Simulation summary

- TbTiTaN4 (Pnma, No. 62): r2SCAN meta-GGA (remark: 4f levels left out) computed direct band gap 1.03 eV
- WMo3N6 (R3, No. 146): r2SCAN meta-GGA (remark: the magnetic order is undecided) maximum on-site magnetic moment 0.39 Bohr magnetons, magnetic polarization J 0.00 T, magnitude of the spin polarization at the Fermi level 0.00 %, magnetic energy difference ΔE = E_other − E_FM (lowest-energy other order) -3 meV per magnetic atom
- CoBe3 (Fm-3m): r2SCAN meta-GGA computed E_g 0.00 eV
- SiS (C2/c, No. 15): AFQMC on cohesion (with the RPA's size correction) AFQMC cohesive energy 4.37 eV atom⁻¹, ratio of the correlation contribution to the total cohesive energy 41 %
- CoRu2S6 (P63/mcm, No. 193): r2SCAN+rVV10 V/N 16.5 Å³ per atom
- YNbF6 (P3, No. 143): r2SCAN meta-GGA total magnetic moment per atom 0.02 μB/atom
- WMn3C (Pm-3m): r2SCAN meta-GGA mass density 10.87 g/cc, decomposition energy ΔE_d (compound minus competing phases) 259 meV per atom, energy of cohesion 4.87 eV atom⁻¹, density of states at the Fermi level 0.43 per eV per atom
- Sc5C2 (P-3m1, No. 164): r2SCAN meta-GGA (remark: the magnetic order is undecided) maximum on-site magnetic moment 0.44 Bohr magnetons, magnetic polarization J 0.08 T, magnitude of the spin polarization at the Fermi level 31 %, magnetic energy difference ΔE = E_other − E_FM (lowest-energy other order) 0.0 meV per magnetic atom
- Cr5C2Se (P21, No. 4): r2SCAN meta-GGA (remark: the magnetic order is undecided) maximum on-site magnetic moment 3.09 Bohr magnetons, magnetic polarization J 0.01 T, magnitude of the spin polarization at the Fermi level 1 %
- MgGeAs2 (P212121, No. 19): r2SCAN+rVV10 total magnetic moment per atom 0.00 μB/atom
- EuTa2S6 (C2/c): r2SCAN meta-GGA (remark: the magnetic order is undecided) total magnetic moment per atom 0.00 μB/atom
- Ba2LaGaS5 (Pnma, No. 62): r2SCAN meta-GGA mass density 4.36 g/cc, energy of cohesion 4.87 eV atom⁻¹
- TlAuSe (Pmma, No. 51): optB86b-vdW enthalpy of formation -0.22 eV atom⁻¹
- HfNbSi2 (P4/mbm, No. 127): r2SCAN meta-GGA total magnetic moment per atom 0.00 μB/atom
- SrZr2NbN5 (Pbca, No. 61): r2SCAN meta-GGA computed direct band gap 0.98 eV
- CuPd2Te2 (C2, No. 5): r2SCAN+rVV10 enthalpy of formation -0.24 eV atom⁻¹
- B1 MgSe: r2SCAN meta-GGA enthalpy of formation -1.46 eV atom⁻¹; vs expt.: formation enthalpy -272 kJ/mol (NaCl type (B1), 298 K)
- TaNbS4 (Pmma, No. 51): HSE06 hybrid DFT computed direct band gap 0.61 eV
- Zr3O2 (R-3m, No. 166): r2SCAN meta-GGA V/N 14.4 Å³ per atom
- Tc7SiO24 (R-3): r2SCAN meta-GGA V/N 11.8 Å³ per atom
- WSe5 (P21): r2SCAN+rVV10 enthalpy of formation -0.28 eV atom⁻¹
- CrB-type ScGa: revTPSS mass density 4.87 g/cc, density of states at the Fermi level 0.87 per eV per atom
- In2HfGeTe6 (P21/m): r2SCAN+rVV10 total magnetic moment per atom 0.00 μB/atom
- SrPrFe2O5F (Imm2): r2SCAN meta-GGA V/N 12.2 Å³ per atom